DFT results

Compound	Symmetry	System	Theory	Remark	Vertical emission energy if radiative (electron capture at charge +1) [eV]	Vertical photoionization energy (electron release from charge 0) [eV]
bixbyite indium sesquioxide	Ia-3, no. 206	Ag_In, In site with O coordination number 6 and average bond distance 2.19 Å, supercell moment 1 μB for charge +1, 0 μB for charge 0, metastable atomic arrangement for charge +1	DD-r2SCAN	such values missed their lab check	1.60	3.11